Computed values

We ran HSE on the V$_{\mathrm{C}}$–O$_{\mathrm{C}}$ complex in diamond (carbon) and found that its net spin moment (charge +2) is 0 μB, its net spin moment (charge +1) is 1 μB and its net spin moment (charge 0) is 2 μB.
When Ca on Zr's site next to Cl on O's site in monoclinic ZrO2 (P21/c) is calculated with HSE (remark: the host may rearrange around Ca_Zr–Cl_O(+1)), the net spin moment (charge +1) is 0 μB.
We ran HSE on H$_{\mathrm{i}}$ in ZrSiO$_4$ (zirconium orthosilicate) (I4$_1$/amd) and found that its net spin moment (charge +1) is 0 μB and its net spin moment (charge -1) is 0 μB.
When the Zr$_{\mathrm{Al}}$–Ge$_{\mathrm{Al}}$ complex in w-aluminum nitride is calculated with HSE (remark: the host may rearrange around Ge_Al–Zr_Al(-2)), the net spin moment (charge -2) is 0 μB.
We ran HSE on the C$_{\mathrm{O}}$–Be$_{\mathrm{Ga}}$ complex in beta-gallia (C2/m) (remark: Be_Ga–C_O(+5) has rearranged away from the named sites; Be_Ga–C_O(+5) may not be converged) and found that its net spin moment (charge +5) is 0 μB.
When the V$_{\mathrm{O}}$–Cu$_{\mathrm{Zn}}$ complex in wurtzite zinc(II) oxide is calculated with HSE, the net spin moment (charge +2) is 1 μB, the net spin moment (charge +1) is 0 μB and the net spin moment (charge -1) is 0 μB.
When the H$_{\mathrm{i}}$–V$_{\mathrm{O}}$ complex in rutile germanium oxide (P4$_2$/mnm) is calculated with HSE (remark: the atom fills the vacancy), the net spin moment (charge +1) is 0 μB.
When N on B's site next to a vacancy of B in h-BN (P63/mmc) is calculated with HSE (remark: another spin is within 0.1 eV), the net spin moment (charge -1) is 0 μB.
When the O$_{\mathrm{C}}$–B$_{\mathrm{C}}$ complex in 4H-silicon carbide is calculated with HSE, the net spin moment (charge +1) is 0 μB, the net spin moment (charge 0) is 1 μB and the net spin moment (charge -1) is 0 μB.
When the V$_{\mathrm{Al}}$–Si$_{\mathrm{Al}}$ complex in α-aluminium oxide (R-3c) is calculated with HSE (remark: Si_Al–v_Al(+2) can rearrange into a lower defect; the host may rearrange around Si_Al–v_Al(+2); Si_Al–v_Al can rearrange into a lower defect), the net spin moment (charge +2) is 2 μB.
We ran HSE on As on Si's site next to Sn on Ge's site in zinc-blende SiGe (F-43m) (an ordered alloy) (remark: As_Si–Sn_Ge(+1) can rearrange into a lower defect) and found that its net spin moment (charge +1) is 0 μB.
When the Si$_{\mathrm{Ga}}$–Hf$_{\mathrm{In}}$ complex in InGaZnO$_4$ (IGZO) (P2/m) (alloy in an ordered configuration) is calculated with HSE, the net spin moment (charge +2) is 0 μB.
We ran HSE on the Fe$_{\mathrm{Ga}}$–Al$_{\mathrm{Ga}}$ complex in wurtzite gallium(III) nitride (P6$_3$mc) and found that its net spin moment (charge 0) is 5 μB and its net spin moment (charge -1) is 4 μB.
When the V$_{\mathrm{As}}$–B$_{\mathrm{Ga}}$ complex in ZB gallium(III) arsenide is calculated with HSE (remark: the host may rearrange around B_Ga–v_As(-1); B_Ga–v_As can rearrange into a lower defect), the net spin moment (charge -1) is 0 μB.
When the Y$_{\mathrm{Zr}}$–Al$_{\mathrm{Hf}}$ complex in HfZrO$_4$ (HZO) (Pc) (alloy in an ordered configuration) is calculated with HSE, the net spin moment (charge -2) is 0 μB.
We ran HSE on V$_{\mathrm{As}}$ in CuAu-I ordered InGaAs$_2$ (alloy in an ordered configuration) and found that its net spin moment (charge +1) is 0 μB.